First-principles data

| crystal | case | functional | remark | result |
|---|---|---|---|---|
| single gas-phase pair of neutral Cu and Os atoms | lowest state found, E(AB) − E(A) − E(B) | scalar-relativistic MP2 | not checked against measurements | E_int at R = 0.35 Å 7749.3 eV; E_int at R = 0.9 Å 253.3 eV |
| single gas-phase pair of neutral Mn and Zn atoms | lowest state found, E(AB) − E(A) − E(B) | scalar-relativistic r2SCAN | not checked against measurements | E_int at R = 2 Å 1.334 eV; E_int at R = 2.2 Å 0.603 eV; E_int at R = 2.4 Å 0.252 eV; E_int at R = 2.6 Å 0.008 eV; E_int at R = 2.8 Å -0.100 eV |
| single gas-phase pair of neutral S and Ca atoms | lowest state found, E(AB) − E(A) − E(B) | scalar-relativistic LDA | not checked against measurements | E_int at R = 0.45 Å 988.4 eV; E_int at R = 0.5 Å 742.5 eV; E_int at R = 0.6 Å 451.5 eV; E_int at R = 0.7 Å 295.1 eV; E_int at R = 0.8 Å 194.3 eV; E_int at R = 0.9 Å 123.6 eV |
| single gas-phase pair of neutral Ca and Ga atoms | lowest state found, E(AB) − E(A) − E(B) | scalar-relativistic LDA | not checked against measurements | E_int at R = 1.8 Å 4.161 eV; E_int at R = 2 Å 1.535 eV; E_int at R = 2.2 Å 0.161 eV; E_int at R = 2.4 Å -0.471 eV; E_int at R = 2.6 Å -0.744 eV |